Calculated properties

Within hybrid DFT (HSE06), a near-interface V_As in a pseudomorphic Al0.25Ga0.75As/GaAs(001) heterostructure (2.1 Å deep in Al0.25Ga0.75As from interface 1, site coordinated by 1 Al and 3 Ga) (remark: one site in one model; a metastable level; this method missed its lab check) is found to have an E(+1/0) − EV, with EV of Al0.25Ga0.75As of 0.81 eV and a conduction band minimum of Al0.25Ga0.75As minus the (+1/0) charge transition level of 0.76 eV.